Simulation summary

GGA-PBEsol predicts that the neutral point defect Ta_Nb in triclinic ordered Ta1.6Nb0.4C (#2) (cell size N_atoms = 30) has an electronic DOS in a window of about ±0.4 eV centered on the Fermi energy of 0.314 states/eV per atom. LAK predicts that rhombohedral FeHf2V3 (#166) has an electronic DOS in a window of about ±0.4 eV centered on the Fermi energy of 1.014 states/eV per atom. GGA-PBEsol predicts that Ge substituting for Ga in MnRuCoGa (F-43m) (1 in 8) has an electronic DOS in a window of about ±0.4 eV centered on the Fermi energy of 0.737 states/eV per atom, a spin polarization near the Fermi level of 75.55 %, a net μ_spin per cell of 25.52 Bohr magnetons and a largest atomic spin magnetic moment of 2.890 Bohr magnetons. r²SCAN gives Ta substituting for Nb in Hf2NbSb (P4/mmm) (1 in 8) an electronic DOS in a window of about ±0.4 eV centered on the Fermi energy of 0.614 states/eV per atom. r²SCAN gives the point defect I_Te (site 1 of 2) in rhombohedral AsBi3Sc8Te4 (#166) (sublattice concentration 1/8) an electronic DOS in a window of about ±0.4 eV centered on the Fermi energy of 0.531 states/eV per atom. vdW-DF-cx predicts that Sr3AlO (Pm-3m) has an electronic DOS in a window of about ±0.4 eV centered on the Fermi energy of 0.671 states/eV per atom. HSE predicts that Sr2Pd4P3Sb (P-4m2) has an electronic DOS in a window of about ±0.4 eV centered on the Fermi energy of 0.389 states/eV per atom. mBEEF gives alpha-AlC2Ti3 an electronic DOS in a window of about ±0.4 eV centered on the Fermi energy of 0.298 states/eV per atom. SCAN+rVV10 predicts that the point defect In_Mo in orthorhombic Mo2Se8TaW (#44) (sublattice concentration 1/4) has an electronic DOS in a window of about ±0.4 eV centered on the Fermi energy of 0.533 states/eV per atom. BEEF-vdW predicts that orthorhombic Al2Ir (#63) has an electronic DOS in a window of about ±0.4 eV centered on the Fermi energy of 0.224 states/eV per atom. PBEsol+SOC gives orthorhombic Al6Fe (#63) an electronic DOS in a window of about ±0.4 eV centered on the Fermi energy of 0.327 states/eV per atom. LDA gives Ag substituting for Ni in CoNi2CuAl4 (R-3m) (1 in 8) an electronic DOS in a window of about ±0.4 eV centered on the Fermi energy of 0.385 states/eV per atom. optPBE-vdW gives the point defect Cd_Pd in cubic Ni7Pd (#225) (sublattice concentration 1/4) an electronic DOS in a window of about ±0.4 eV centered on the Fermi energy of 1.510 states/eV per atom and a largest atomic spin magnetic moment of 0.663 Bohr magnetons. r2SCAN+D3(BJ)-ATM+SOC gives AuInSb (F-43m) an electronic DOS in a window of about ±0.4 eV centered on the Fermi energy of 0.500 states/eV per atom. vdW-DF3-opt2 predicts that rhombohedral ordered In0.8Al0.2As0.6Sb0.4 (#160) has an electronic DOS in a window of about ±0.4 eV centered on the Fermi energy of 0.064 states/eV per atom. HSE gives Ca substituting for Sr in Ba3Sr2Sb3 (P63/mcm) (1 in 12) an electronic DOS in a window of about ±0.4 eV centered on the Fermi energy of 0.329 states/eV per atom.